DFT results

[r2SCAN with half a core hole] amorphous In-Ga-Zn-O (In:Ga:Zn = 1:1:2), O atom (neighbours Ga at 1.79 Å (which has 4 O), Zn at 1.97 Å (4 O), In at 2.06 Å (5 O); 2.7 Å from the defect) at an O vacancy (charge +2; the missing O was bonded to 2 Ga and 1 Zn; nearest metals Zn at 2.6 Å, Ga at 2.9 Å, Ga at 3.0 Å, Zn at 3.1 Å and Zn at 3.2 Å) (remark: such values missed their lab check; a learned potential made the glass; includes a lasting rearrangement of the glass): O K-edge absorption onset shift relative to the same atom without the defect = -0.05 eV, O K-edge absorption centroid shift relative to the same atom without the defect = -0.18 eV
[LAK with a full core hole on r2SCAN geometries] amorphous In-Ga-Zn oxide (In:Ga:Zn = 1:4:1), O atom (neighbours Ga at 1.83 Å (which has 4 O), Ga at 1.89 Å (4 O), Ga at 1.92 Å (4 O); 2.22 Å from the defect) at an O vacancy (charge +2; the missing O was bonded to 3 Ga; nearest metals Ga at 2.0 Å, Ga at 2.1 Å, Ga at 2.2 Å, Ga at 2.9 Å and Ga at 3.5 Å) (remark: such values missed their lab check; a learned potential made the glass; includes a lasting rearrangement of the glass): O K-edge absorption onset shift relative to the same atom without the defect = 0.05 eV, O K-edge absorption centroid shift relative to the same atom without the defect = 0.00 eV
[LAK with a full core hole on r2SCAN geometries] amorphous In-Ga-Zn-O (In:Ga:Zn = 3:2:1), O atom (neighbours Zn at 2.08 Å (which has 4 O), In at 2.15 Å (6 O), In at 2.18 Å (6 O), In at 2.23 Å (6 O); 2.7 Å from the defect) at an O vacancy (charge +2; the missing O was bonded to 1 Ga and 3 Zn; nearest metals Zn at 2.4 Å, Zn at 2.5 Å, Zn at 2.6 Å, Ga at 2.7 Å and In at 3.1 Å) (remark: such values missed their lab check; a learned potential made the glass): O K-edge absorption onset shift relative to the same atom without the defect = 0.08 eV, O K-edge absorption centroid shift relative to the same atom without the defect = -0.15 eV
[r2SCAN with half a core hole] amorphous indium-gallium oxide (1:5 In:Ga), O atom (of a hydroxyl; neighbours Ga at 1.84 Å (which has 4 O), Ga at 1.89 Å (5 O); H at 1.027 Å; 1.03 Å from the defect) at interstitial H (charge +1; as a hydroxyl; nearest metals Ga at 2.3 Å, Ga at 2.5 Å, In at 2.8 Å, Ga at 2.8 Å and In at 3.3 Å) (remark: such values missed their lab check; a learned potential made the glass; includes a lasting rearrangement of the glass): O K-edge absorption onset shift relative to the same atom without the defect = 0.85 eV, O K-edge absorption centroid shift relative to the same atom without the defect = 1.71 eV
[LAK with a full core hole on r2SCAN geometries] amorphous gallium-zinc oxide (1:2 Ga:Zn), O atom (of a hydroxyl; neighbours Ga at 1.85 Å (which has 4 O), Zn at 2.00 Å (4 O), Zn at 2.32 Å (5 O); H at 1.002 Å; 1.0 Å from the defect) at interstitial H (charge +1; as a hydroxyl; nearest metals Zn at 2.2 Å, Ga at 2.5 Å, Zn at 2.5 Å, Zn at 2.9 Å and Ga at 3.0 Å) (remark: such values missed their lab check; a learned potential made the glass): O K-edge absorption onset shift relative to the same atom without the defect = 1.85 eV, O K-edge absorption centroid shift relative to the same atom without the defect = 0.96 eV
[r2SCAN with a full core hole] amorphous gallium-zinc oxide (2:1 Ga:Zn), O atom (of a hydroxyl; neighbours Zn at 2.03 Å (which has 4 O), Ga at 2.09 Å (5 O), Zn at 2.09 Å (4 O); H at 0.973 Å; 0.97 Å from the defect) at interstitial H (charge +1; as a hydroxyl; nearest metals Ga at 2.3 Å, Zn at 2.5 Å, Zn at 2.5 Å, Ga at 2.9 Å and Ga at 3.1 Å) (remark: such values missed their lab check; a learned potential made the glass): O K-edge absorption onset shift relative to the same atom without the defect = 1.66 eV, O K-edge absorption centroid shift relative to the same atom without the defect = 0.64 eV
[r2SCAN with a full core hole] amorphous indium-zinc oxide (5:1 In:Zn), O atom (neighbours In at 2.02 Å (which has 5 O), In at 2.09 Å (5 O), In at 2.10 Å (3 O); 2.88 Å from the defect) at an O vacancy (charge 0; the missing O was bonded to 1 In and 2 Zn; nearest metals In at 1.7 Å, Zn at 1.7 Å, Zn at 2.6 Å, In at 3.5 Å and In at 3.6 Å) (remark: such values missed their lab check; a learned potential made the glass): O K-edge absorption onset shift relative to the same atom without the defect = -0.12 eV, O K-edge absorption centroid shift relative to the same atom without the defect = -0.14 eV
[r2SCAN with a full core hole] amorphous gallium-zinc oxide (5:1 Ga:Zn), O atom (neighbours Ga at 1.86 Å (which has 4 O), Ga at 1.89 Å (4 O), Zn at 1.99 Å (4 O); 2.47 Å from the defect) at an O vacancy (charge +2; the missing O was bonded to 2 Ga and 1 Zn; nearest metals Zn at 2.1 Å, Ga at 2.4 Å, Ga at 2.6 Å, Ga at 2.9 Å and Ga at 3.2 Å) (remark: such values missed their lab check; a learned potential made the glass): O K-edge absorption onset shift relative to the same atom without the defect = 0.06 eV, O K-edge absorption centroid shift relative to the same atom without the defect = -0.37 eV
[LAK with a full core hole on r2SCAN geometries] amorphous In-Ga oxide (In:Ga = 2:1), O atom (neighbours Ga at 1.85 Å (which has 4 O), In at 2.08 Å (5 O), In at 2.31 Å (5 O); 2.19 Å from the defect) at an O vacancy (charge +2; the missing O was bonded to 2 In and 2 Ga; nearest metals In at 2.1 Å, Ga at 2.2 Å, In at 2.2 Å, Ga at 2.5 Å and Ga at 3.7 Å) (remark: such values missed their lab check; a learned potential made the glass): O K-edge absorption onset shift relative to the same atom without the defect = -0.91 eV, O K-edge absorption centroid shift relative to the same atom without the defect = -0.16 eV
[r2SCAN with a full core hole] amorphous In-Ga-Zn-O (In:Ga:Zn = 4:1:1), O atom (of a hydroxyl; neighbours In at 2.09 Å (which has 5 O), In at 2.28 Å (6 O), In at 2.41 Å (6 O); H at 0.972 Å; 0.97 Å from the defect) at interstitial H (charge +1; as a hydroxyl; nearest metals In at 2.5 Å, In at 2.5 Å, In at 2.8 Å, In at 3.0 Å and In at 3.3 Å) (remark: such values missed their lab check; a learned potential made the glass): O K-edge absorption onset shift relative to the same atom without the defect = 2.22 eV, O K-edge absorption centroid shift relative to the same atom without the defect = 0.81 eV
[r2SCAN with a full core hole] amorphous indium-gallium oxide (3:1 In:Ga), O atom (neighbours In at 2.06 Å (which has 5 O), In at 2.14 Å (5 O), In at 2.36 Å (6 O), In at 2.42 Å (6 O); 3.62 Å from the defect) at an O vacancy (charge +2; the missing O was bonded to 4 In; nearest metals In at 2.1 Å, In at 2.2 Å, In at 2.4 Å, In at 2.6 Å and In at 3.5 Å) (remark: such values missed their lab check; a learned potential made the glass; the structure isn't a minimum in HSE06): O K-edge absorption onset shift relative to the same atom without the defect = -0.08 eV, O K-edge absorption centroid shift relative to the same atom without the defect = -0.24 eV
[r2SCAN with half a core hole] amorphous gallium-zinc oxide (1:1 Ga:Zn), O atom (neighbours Ga at 1.86 Å (which has 4 O), Ga at 1.93 Å (4 O), Ga at 1.97 Å (4 O); 1.86 Å from the defect) at an O vacancy (charge +2; the missing O was bonded to 2 Ga and 1 Zn; nearest metals Ga at 2.0 Å, Ga at 2.4 Å, Zn at 2.7 Å, Ga at 3.5 Å and Ga at 3.7 Å) (remark: such values missed their lab check; a learned potential made the glass): O K-edge absorption onset shift relative to the same atom without the defect = -0.57 eV, O K-edge absorption centroid shift relative to the same atom without the defect = -0.08 eV
[LAK with a full core hole on r2SCAN geometries] amorphous In-Zn oxide (In:Zn = 2:1), O atom (neighbours In at 2.12 Å (which has 5 O), In at 2.13 Å (5 O), In at 2.42 Å (5 O), In at 2.49 Å (6 O); 2.44 Å from the defect) at an O vacancy (charge +2; the missing O was bonded to 4 In; nearest metals In at 2.4 Å, In at 2.4 Å, In at 2.7 Å, In at 2.9 Å and Zn at 3.6 Å) (remark: such values missed their lab check; a learned potential made the glass): O K-edge absorption onset shift relative to the same atom without the defect = -0.29 eV, O K-edge absorption centroid shift relative to the same atom without the defect = -0.29 eV
[LAK with a full core hole on r2SCAN geometries] a-InGaZnO4 (cooling rate 270 K/ps), O atom (of a hydroxyl; neighbours Ga at 1.88 Å (which has 4 O), In at 2.24 Å (6 O), Zn at 2.25 Å (5 O); H at 1.001 Å; 1.0 Å from the defect) at interstitial H (charge +1; as a hydroxyl; nearest metals Ga at 2.3 Å, Ga at 2.7 Å, Zn at 2.7 Å, In at 2.8 Å and Zn at 3.0 Å) (remark: such values missed their lab check; a learned potential made the glass): O K-edge absorption onset shift relative to the same atom without the defect = 2.12 eV, O K-edge absorption centroid shift relative to the same atom without the defect = 1.02 eV
[r2SCAN with half a core hole] amorphous indium-zinc oxide (1:2 In:Zn), O atom (of those within 4 Å) whose 1s level changes most at an O vacancy (charge 0) (remark: such values missed their lab check; a learned potential made the glass; some sites may ionize in a larger cell; some sites aren't minima in HSE06; some sites include a lasting rearrangement of the glass): mean change in the oxygen K-edge X-ray absorption onset energy of the same atom on introducing the defect (8 sites coordinated to 2 In and 2 Zn) = -0.40 eV, mean change in the oxygen K-edge X-ray absorption onset energy of the same atom on introducing the defect (3 sites coordinated to 1 In and 2 Zn) = -0.18 eV, mean change in the oxygen K-edge X-ray absorption onset energy of the same atom on introducing the defect (9 sites coordinated to 1 In and 3 Zn) = -0.38 eV, O K-edge XAS center-of-mass shift vs. the same atom with no defect (avg. of 26 sites) = -0.07 eV, O K-edge absorption centroid shift relative to the same atom without the defect, minimum over 26 sites = -0.35 eV, highest value over 26 sites of the oxygen K-edge X-ray absorption centroid shift, referenced to the same atom without the defect = 0.33 eV
[LAK with a full core hole on r2SCAN geometries] amorphous In-Ga-Zn-O (In:Ga:Zn = 2:1:1), O atom (neighbours Zn at 1.98 Å (which has 4 O), In at 2.11 Å (6 O), In at 2.18 Å (6 O), In at 2.19 Å (5 O); 2.28 Å from the defect) at an O vacancy (charge +2; the missing O was bonded to 3 In and 1 Zn; nearest metals In at 2.2 Å, In at 2.4 Å, In at 2.4 Å, Zn at 2.9 Å and Ga at 3.5 Å) (remark: such values missed their lab check; a learned potential made the glass; includes a lasting rearrangement of the glass): O K-edge absorption onset shift relative to the same atom without the defect = -0.06 eV, O K-edge absorption centroid shift relative to the same atom without the defect = -0.20 eV
[r2SCAN with half a core hole] amorphous indium-zinc oxide (1:5 In:Zn), O atom (neighbours Zn at 1.91 Å (which has 3 O), Zn at 2.07 Å (4 O), Zn at 2.14 Å (4 O), In at 2.14 Å (5 O); 2.35 Å from the defect) at an O vacancy (charge +2; the missing O was bonded to 1 In and 3 Zn; nearest metals Zn at 1.7 Å, Zn at 1.9 Å, Zn at 2.5 Å, In at 2.7 Å and Zn at 3.3 Å) (remark: such values missed their lab check; a learned potential made the glass; includes a lasting rearrangement of the glass): O K-edge absorption onset shift relative to the same atom without the defect = 0.21 eV, O K-edge absorption centroid shift relative to the same atom without the defect = -0.37 eV
[LAK with a full core hole on r2SCAN geometries] amorphous In-Ga-Zn-O (In:Ga:Zn = 3:1:1), O atom (neighbours Zn at 1.84 Å (which has 3 O), Zn at 1.89 Å (4 O), In at 2.07 Å (5 O); 2.65 Å from the defect) at an O vacancy (charge 0; the missing O was bonded to 3 In and 1 Zn; nearest metals In at 1.8 Å, In at 2.1 Å, Zn at 2.4 Å, In at 2.4 Å and Ga at 2.9 Å) (remark: such values missed their lab check; a learned potential made the glass): O K-edge absorption onset shift relative to the same atom without the defect = -0.13 eV, O K-edge absorption centroid shift relative to the same atom without the defect = 0.03 eV
[r2SCAN with a full core hole] amorphous indium-zinc oxide (1:3 In:Zn), O atom (neighbours Zn at 1.89 Å (which has 3 O), Zn at 2.07 Å (4 O), In at 2.17 Å (6 O), In at 2.26 Å (5 O); 2.56 Å from the defect) at an O vacancy (charge +2; the missing O was bonded to 1 In and 3 Zn; nearest metals Zn at 2.2 Å, Zn at 2.2 Å, In at 2.6 Å, Zn at 2.6 Å and Zn at 3.5 Å) (remark: such values missed their lab check; a learned potential made the glass): O K-edge absorption onset shift relative to the same atom without the defect = 0.02 eV, O K-edge absorption centroid shift relative to the same atom without the defect = 0.22 eV
[LAK with a full core hole on r2SCAN geometries] amorphous In-Ga oxide (In:Ga = 1:1), O atom (of a hydroxyl; neighbours Ga at 1.90 Å (which has 5 O), In at 2.08 Å (5 O); H at 0.966 Å; 0.97 Å from the defect) at interstitial H (charge +1; as a hydroxyl; nearest metals In at 2.5 Å, Ga at 2.5 Å, Ga at 2.7 Å, Ga at 3.1 Å and Ga at 3.1 Å) (remark: such values missed their lab check; a learned potential made the glass; includes a lasting rearrangement of the glass): O K-edge absorption onset shift relative to the same atom without the defect = 1.76 eV, O K-edge absorption centroid shift relative to the same atom without the defect = 0.91 eV
[LAK with a full core hole on r2SCAN geometries] In2O3 with an amorphous structure, O atom (neighbours In at 2.06 Å (which has 5 O), In at 2.12 Å (6 O), In at 2.15 Å (6 O); 3.86 Å from the defect) at an O vacancy (charge +2; the missing O was bonded to 4 In; nearest metals In at 2.1 Å, In at 2.1 Å, In at 2.6 Å, In at 3.0 Å and In at 3.5 Å) (remark: such values missed their lab check; a learned potential made the glass): O K-edge absorption onset shift relative to the same atom without the defect = -0.18 eV, O K-edge absorption centroid shift relative to the same atom without the defect = 0.27 eV
[LAK with a full core hole on r2SCAN geometries] amorphous In-Ga-Zn-O (In:Ga:Zn = 5:1:3), O atom (of a hydroxyl; neighbours Zn at 2.20 Å (which has 5 O), In at 2.25 Å (6 O), In at 2.32 Å (5 O), In at 2.46 Å (6 O); H at 0.975 Å; 0.98 Å from the defect) at interstitial H (charge +1; as a hydroxyl; nearest metals Zn at 2.6 Å, In at 2.6 Å, In at 2.7 Å, In at 2.7 Å and In at 2.8 Å) (remark: such values missed their lab check; a learned potential made the glass): O K-edge absorption onset shift relative to the same atom without the defect = 2.24 eV, O K-edge absorption centroid shift relative to the same atom without the defect = 1.01 eV
[r2SCAN with half a core hole] amorphous gallium-zinc oxide (1:5 Ga:Zn), O atom (neighbours Zn at 1.80 Å (which has 3 O), Ga at 1.91 Å (4 O), Zn at 2.08 Å (4 O); 2.21 Å from the defect) at an O vacancy (charge +2; the missing O was bonded to 1 Ga and 3 Zn; nearest metals Ga at 2.0 Å, Zn at 2.1 Å, Zn at 2.6 Å, Zn at 2.7 Å and Ga at 3.2 Å) (remark: such values missed their lab check; a learned potential made the glass): O K-edge absorption onset shift relative to the same atom without the defect = -0.12 eV, O K-edge absorption centroid shift relative to the same atom without the defect = 0.06 eV
[LAK with a full core hole on r2SCAN geometries] amorphous In-Ga-Zn-O (In:Ga:Zn = 5:1:6), O atom (neighbours Zn at 1.96 Å (which has 4 O), Zn at 1.98 Å (4 O), Zn at 2.03 Å (4 O), In at 2.20 Å (5 O); 2.44 Å from the defect) at an O vacancy (charge 0; the missing O was bonded to 2 In and 2 Zn; nearest metals In at 1.6 Å, In at 1.9 Å, Zn at 2.3 Å, Zn at 2.7 Å and Zn at 2.9 Å) (remark: such values missed their lab check; a learned potential made the glass): O K-edge absorption onset shift relative to the same atom without the defect = -0.07 eV, O K-edge absorption centroid shift relative to the same atom without the defect = -0.44 eV
[r2SCAN with half a core hole] amorphous In-Ga-Zn-O (In:Ga:Zn = 1:3:6), O atom (neighbours Ga at 1.94 Å (which has 4 O), Zn at 2.00 Å (5 O), Zn at 2.03 Å (4 O), In at 2.17 Å (5 O); 2.52 Å from the defect) at an O vacancy (charge +2; the missing O was bonded to 1 In, 1 Ga and 2 Zn; nearest metals Ga at 2.2 Å, Zn at 2.2 Å, Zn at 2.3 Å, In at 2.5 Å and Zn at 2.9 Å) (remark: such values missed their lab check; a learned potential made the glass): O K-edge absorption onset shift relative to the same atom without the defect = -0.01 eV, O K-edge absorption centroid shift relative to the same atom without the defect = -0.12 eV
[r2SCAN with half a core hole] amorphous In-Ga-Zn-O (In:Ga:Zn = 2:1:3), O atom (neighbours In at 2.13 Å (which has 5 O), In at 2.16 Å (5 O), In at 2.23 Å (6 O), In at 2.27 Å (6 O); 2.84 Å from the defect) at an O vacancy (charge 0; the missing O was bonded to 1 In, 1 Ga and 1 Zn; nearest metals Ga at 1.7 Å, Zn at 1.7 Å, In at 2.2 Å, In at 3.0 Å and Zn at 3.3 Å) (remark: such values missed their lab check; a learned potential made the glass): O K-edge absorption onset shift relative to the same atom without the defect = -0.41 eV, O K-edge absorption centroid shift relative to the same atom without the defect = -0.30 eV
[r2SCAN with a full core hole] amorphous In-Ga oxide (In:Ga = 1:2), O atom (of a hydroxyl; neighbours Ga at 2.09 Å (which has 5 O), In at 2.23 Å (5 O), In at 2.35 Å (6 O); H at 1.007 Å; 1.01 Å from the defect) at interstitial H (charge +1; as a hydroxyl; nearest metals Ga at 2.3 Å, In at 2.4 Å, In at 2.6 Å, Ga at 2.7 Å and In at 2.9 Å) (remark: such values missed their lab check; a learned potential made the glass): O K-edge absorption onset shift relative to the same atom without the defect = 1.71 eV, O K-edge absorption centroid shift relative to the same atom without the defect = 1.25 eV
[LAK with a full core hole on r2SCAN geometries] amorphous In-Ga-Zn-O (In:Ga:Zn = 1:2:1), O atom (of those within 4 Å) whose 1s level changes most at an O vacancy (charge 0) (remark: such values missed their lab check; a learned potential made the glass; some sites include a lasting rearrangement of the glass): mean shift of the O K-edge absorption onset relative to the same atom in the defect-free structure (32 sites) = -0.27 eV, chemical shift of the O K absorption edge onset relative to the same atom with no defect (bottom of the range over 32 sites) = -1.27 eV, O K-edge XANES onset shift vs. the same atom without the defect (max of 32 sites) = 0.24 eV, site-to-site variation in the shift of the oxygen K-edge onset (1σ, 32 sites) = 0.33 eV, mean change in the oxygen K-edge X-ray absorption onset energy of the same atom on introducing the defect (7 sites coordinated to 2 Ga and 1 Zn) = -0.12 eV, mean change in the oxygen K-edge X-ray absorption onset energy of the same atom on introducing the defect (3 sites coordinated to 2 In and 1 Ga) = -0.42 eV
[r2SCAN with half a core hole] amorphous In-Ga-Zn-O (In:Ga:Zn = 2:3:1), O atom (neighbours Ga at 1.87 Å (which has 4 O), In at 2.15 Å (5 O), In at 2.18 Å (6 O); 2.6 Å from the defect) at an O vacancy (charge +2; the missing O was bonded to 1 In and 2 Ga; nearest metals Ga at 2.2 Å, In at 2.3 Å, Ga at 2.4 Å, Ga at 3.4 Å and Zn at 3.5 Å) (remark: such values missed their lab check; a learned potential made the glass): O K-edge absorption onset shift relative to the same atom without the defect = 0.24 eV, O K-edge absorption centroid shift relative to the same atom without the defect = -0.33 eV
[r2SCAN with a full core hole] amorphous In-Ga-Zn-O (In:Ga:Zn = 2:1:2), O atom (neighbours Zn at 2.05 Å (which has 4 O), In at 2.08 Å (4 O), In at 2.10 Å (6 O), In at 2.17 Å (5 O); 2.25 Å from the defect) at an O vacancy (charge +2; the missing O was bonded to 1 In and 3 Zn; nearest metals Zn at 1.9 Å, Zn at 2.4 Å, Zn at 2.4 Å, In at 2.6 Å and Zn at 3.1 Å) (remark: such values missed their lab check; a learned potential made the glass): O K-edge absorption onset shift relative to the same atom without the defect = 0.42 eV, O K-edge absorption centroid shift relative to the same atom without the defect = -0.17 eV